* GaF3 bulk [R-3c], etch reaction GaF3(s) + 3 CH3OH(g) → Ga(OCH3)3(g) + 3 HF(g): RPBE//r2SCAN+rVV10 (remark: only r2SCAN+rVV10 has a lab check's verdict) total reaction energy per atom removed 2.12 eV
* LaF3 bulk [P-3c1], etch reaction LaF3(s) + HCl(g) → LaF2Cl(g) + HF(g): rev-vdW-DF2//r2SCAN+rVV10 (remark: only r2SCAN+rVV10 has a lab check's verdict) total reaction energy per atom removed 4.00 eV
* α-AlF3(01-12) at the pentacoordinated surface site, reaction Al* + 3 F* + 3 Ga(NMe2)3(g) → Al vacancy + Al(NMe2)3(g) + 3 GaF(NMe2)2(g) at a top Al atom (originally bonded to 5 F), lateral cell area of 1.92 nm²: RPBE//r2SCAN+rVV10 (remark: r2SCAN+rVV10 missed its lab check on which materials etch) total reaction energy per atom removed 3.89 eV
* HfF4 bulk [C2/c], etch reaction HfF4(s) + 3 CH3OH(g) → HfF(OCH3)3(g) + 3 HF(g): ωB97M-V//r2SCAN+rVV10 (remark: only r2SCAN+rVV10 has a lab check's verdict) total reaction energy per atom removed 4.01 eV
* clean wurtzite ZnO(10-10) surface, reaction Zn* + 2 HCl(g) + NMe3(g) → Zn vacancy holding 2 H + ZnCl2(NMe3)(g) at a top Zn atom (originally bonded to 3 O), lateral cell area of 1.34 nm²: ωB97M-V//r2SCAN+rVV10 (remark: not checked against measurements) total reaction energy per atom removed -2.35 eV
* fluorine-passivated α-Al2O3(0001) with 10.2 fluorine atoms per nm², reaction Al* + 3 F* + 3 CH3OH(g) → Al vacancy + Al(OCH3)3(g) + 3 HF(g) at a top Al atom (originally bonded to 3 F and 3 O), restructured surface, 1.37 nm² supercell: rev-vdW-DF2//r2SCAN+rVV10 (remark: r2SCAN+rVV10 missed its lab check on which materials etch; the starting site has a lower form; the surface has many rebuilt forms, and lower ones may exist) total reaction energy per atom removed 5.51 eV
* fluorinated (111)-oriented slab of bixbyite In2O3 with 3.4 × 10¹⁴ fluorine atoms per cm², reaction In* + 3 F* + HI(g) → In vacancy + InF2I(g) + HF(g) at a top In atom (originally bonded to 3 O and 3 F), lateral cell area of 1.78 nm²: ωB97M-V//r2SCAN+rVV10 (remark: r2SCAN+rVV10 missed its lab check on which materials etch) total reaction energy per atom removed 5.62 eV
* CuCl2 bulk [C2/m], etch reaction CuCl2(s) + CH3CN(g) → CuCl2(CH3CN)(g): r2SCAN+rVV10 total reaction energy per atom removed 1.04 eV
* clean rutile TiO2(110) surface, reaction Ti* + 4 HCOOH(g) → Ti vacancy holding 4 H + Ti(HCOO)4(g) at a top Ti atom (originally bonded to 5 O), lateral cell area of 1.15 nm²: HSE06-D3(BJ)//r2SCAN+rVV10 (remark: r2SCAN+rVV10 missed its lab check on which materials etch; sensitive to the slab's thickness) total reaction energy per atom removed -0.37 eV
* rutile SnO2(110) fluorinated to a coverage of 9.3 F atoms/nm², reaction Sn* + 4 F* + 3 Hhfac(g) → Sn vacancy + SnF(hfac)3(g) + 3 HF(g) at a top Sn atom (originally bonded to 5 O and 1 F), lateral cell area of 1.29 nm²: RPBE//r2SCAN+rVV10 (remark: r2SCAN+rVV10 missed its lab check on which materials etch; sensitive to the slab's thickness) total reaction energy per atom removed 3.42 eV
* non-crystalline AlOF, reaction Al* + 3 F* + CH3OH(g) → Al vacancy + AlF2(OCH3)(g) + HF(g) at a top Al atom (originally bonded to 4 F and 2 O), restructured surface, 1.39 nm² supercell: ωB97M-V//r2SCAN+rVV10 (remark: r2SCAN+rVV10 missed its lab check on which materials etch; one site of one small amorphous model) total reaction energy per atom removed 5.86 eV
* SnF4 bulk [I4/mmm], etch reaction SnF4(s) + 2 PMe3(g) → SnF4(PMe3)2(g): rev-vdW-DF2//r2SCAN+rVV10 (remark: only r2SCAN+rVV10 has a lab check's verdict) total reaction energy per atom removed -0.94 eV
* bulk MgCl2 [R-3m], etch reaction MgCl2(s) + N2H4(g) → MgCl2(N2H4)(g): ωB97M-V//r2SCAN+rVV10 (remark: only r2SCAN+rVV10 has a lab check's verdict) total reaction energy per atom removed 1.36 eV
* bare (-111) surface of monoclinic ZrO2, reaction Zr* + 4 Hhfac(g) → Zr vacancy holding 4 H + Zr(hfac)4(g) at a top Zr atom (originally bonded to 6 O), lateral cell area of 1.33 nm²: r2SCAN+rVV10 (remark: this method missed its lab check on which materials etch) total reaction energy per atom removed -3.08 eV
* InF3(01-12) slab, reaction In* + 3 F* + 2 H2(g) → In vacancy + InH2F(g) + 2 HF(g) at a top In atom (originally bonded to 6 F), lateral cell area of 1.17 nm²: ωB97M-V//r2SCAN+rVV10 (remark: r2SCAN+rVV10 missed its lab check on which materials etch) total reaction energy per atom removed 5.24 eV
* bare bixbyite Y2O3(111), reaction Y* + 3 H(Me2amd)(g) → Y vacancy holding 3 H + Y(Me2amd)3(g) (Me2amd = N,N'-dimethylacetamidinate) at a top Y atom (originally bonded to 5 O), 1.94 nm² cell: ωB97M-V//r2SCAN+rVV10 (remark: r2SCAN+rVV10 missed its lab check on which materials etch) total reaction energy per atom removed 0.82 eV
* amorphous HfOF2, reaction Hf* + 4 F* + 4 CH4(g) → Hf vacancy + Hf(CH3)4(g) + 4 HF(g) at a top Hf atom (originally bonded to 6 F), 1.39 nm² cell: HSE06-D3(BJ)//r2SCAN+rVV10 (remark: r2SCAN+rVV10 missed its lab check on which materials etch; one site of one small amorphous model) total reaction energy per atom removed 11.89 eV
* ZnF2(110) slab, reaction Zn* + 2 F* + Sn(acac)2(g) → Zn vacancy + ZnF(acac)(g) + SnF(acac)(g) at a top Zn atom (originally bonded to 5 F), lateral cell area of 1.65 nm²: RPBE//r2SCAN+rVV10 (remark: r2SCAN+rVV10 missed its lab check on which materials etch) total reaction energy per atom removed 0.99 eV
* β-ZrF4 (100) facet, reaction Zr* + 4 F* + SiI4(g) → Zr vacancy + ZrF3I(g) + SiFI3(g) at a top Zr atom (originally bonded to 6 F), lateral cell area of 1.54 nm²: r2SCAN+rVV10 (remark: this method missed its lab check on which materials etch) total reaction energy per atom removed 3.18 eV
* F-terminated β-Ga2O3(010) (11.6 F/nm²), reaction Ga* + 3 F* + Hdmae(g) → Ga vacancy + GaF2(dmae)(g) + HF(g) (dmae = 2-dimethylaminoethoxide) at a top Ga atom (originally bonded to 3 F and 2 O), lateral cell area of 1.37 nm²: ωB97M-V//r2SCAN+rVV10 (remark: r2SCAN+rVV10 missed its lab check on which materials etch; the surface is metastable, as it has a lower form) total reaction energy per atom removed 3.84 eV
* LiF bulk [Fm-3m], etch reaction LiF(s) + CO(g) → LiF(CO)(g): RPBE//r2SCAN+rVV10 (remark: only r2SCAN+rVV10 has a lab check's verdict) total reaction energy per atom removed 2.04 eV
* chlorinated monoclinic HfO2(-111) surface at a Cl coverage of 9.2 nm⁻², reaction Hf* + 4 Cl* + CH3SH(g) → Hf vacancy + HfCl3(SCH3)(g) + HCl(g) at a top Hf atom (originally bonded to 4 O and 3 Cl), lateral cell area of 1.31 nm²: rev-vdW-DF2//r2SCAN+rVV10 (remark: r2SCAN+rVV10 missed its lab check on which materials etch; includes the strain of a crowded layer; may include a rearrangement of the surface) total reaction energy per atom removed 1.44 eV
* HfF4(100) slab, reaction Hf* + 4 F* + 2 CH3COOH(g) → Hf vacancy + HfF2(CH3COO)2(g) + 2 HF(g) at a top Hf atom (originally bonded to 6 F), lateral cell area of 1.52 nm²: ωB97M-V//r2SCAN+rVV10 (remark: r2SCAN+rVV10 missed its lab check on which materials etch) total reaction energy per atom removed 3.69 eV
* (100)-oriented δ-ZnCl2 surface, reaction Zn* + 2 Cl* + HCOOH(g) → Zn vacancy + ZnCl(HCOO)(g) + HCl(g) at a top Zn atom (originally bonded to 4 Cl), lateral cell area of 1.82 nm²: rev-vdW-DF2//r2SCAN+rVV10 (remark: r2SCAN+rVV10 missed its lab check on which materials etch) total reaction energy per atom removed 2.71 eV
* YF3(010) slab, reaction Y* + 3 F* + 3 C2H6(g) → Y vacancy + Y(C2H5)3(g) + 3 HF(g) at a top Y atom (originally bonded to 8 F), lateral cell area of 1.66 nm²: HSE06-D3(BJ)//r2SCAN+rVV10 (remark: r2SCAN+rVV10 missed its lab check on which materials etch) total reaction energy per atom removed 13.89 eV
* bulk NiCl2 [R-3m], etch reaction NiCl2(s) + CH3CN(g) → NiCl2(CH3CN)(g): RPBE//r2SCAN+rVV10 (remark: only r2SCAN+rVV10 has a lab check's verdict) total reaction energy per atom removed 0.30 eV
* Cu(111) + adatom, reaction Cu* + 2 HCl(g) + 2 PMe3(g) → CuCl2(PMe3)2(g) + H2(g) at the added Cu atom (originally bonded to 3 Cu), lateral cell area of 1.37 nm²: r2SCAN+rVV10 (remark: not checked against measurements) total reaction energy per atom removed -2.55 eV
* fivefold-coordinated site on ScF3(100), reaction Sc* + 3 F* + 2 Ga(NMe2)3(g) → Sc vacancy + ScF(NMe2)2(g) + 2 GaF(NMe2)2(g) at a top Sc atom (originally bonded to 5 F), lateral cell area of 1.62 nm²: HSE06-D3(BJ)//r2SCAN+rVV10 (remark: r2SCAN+rVV10 missed its lab check on which materials etch; the vacancy's form may be peculiar to r2SCAN+rVV10) total reaction energy per atom removed 6.95 eV
* LaCl3(10-10) slab, reaction La* + 3 Cl* + 2 pyridine(g) → La vacancy + LaCl3(py)2(g) (py = pyridine) at a top La atom (originally bonded to 8 Cl), lateral cell area of 1.96 nm²: HSE06-D3(BJ)//r2SCAN+rVV10 (remark: not checked against measurements) total reaction energy per atom removed 2.59 eV
* MgF2 bulk [P42/mnm], etch reaction MgF2(s) + 2 Hhfac(g) → Mg(hfac)2(g) + 2 HF(g): RPBE//r2SCAN+rVV10 (remark: only r2SCAN+rVV10 has a lab check's verdict) total reaction energy per atom removed 1.55 eV
* Cu2O(111) at zero adsorbate coverage, reaction Cu* + Htfac(g) → Cu vacancy holding 1 H + Cu(tfac)(g) (tfac = trifluoroacetylacetonate) at a top Cu atom (originally bonded to 1 O), lateral cell area of 1.24 nm²: RPBE//r2SCAN+rVV10 (remark: r2SCAN+rVV10 missed its lab check on which materials etch; its electronic state is in doubt) total reaction energy per atom removed 1.03 eV
* MgO(100) at zero adsorbate coverage, reaction Mg* + 2 HCl(g) + 2 CO(g) → Mg vacancy holding 2 H + MgCl2(CO)2(g) at a top Mg atom (originally bonded to 5 O), lateral cell area of 1.41 nm²: HSE06-D3(BJ)//r2SCAN+rVV10 (remark: not checked against measurements) total reaction energy per atom removed 0.41 eV